First-principles data

| formula | system | functional | remark | molecular adsorption energy (negative if bound) [eV] |
|---|---|---|---|---|
| amorphous TiO₂ surface with an OH density of 4.1 nm⁻² | bis(ethylbenzene)molybdenum adsorbed, cell footprint 1.46 nm² | HSE06-D3(BJ)//r2SCAN+rVV10 | not checked against measurements; an electron probably moves on adsorption; one patch of a glass that a learned potential made; the adsorbed molecule is an ion | -2.05 |
| bare W(110) surface | bis(cyclopentadienyl)dihydridomolybdenum adsorbed on a full inhibitor layer of aniline (bound by aniline → C6H6N* + ½ H2; 2.0 per nm²), less one molecule per cell,, cell footprint 1.48 nm² | r2SCAN+rVV10 | not checked against measurements | -4.73 |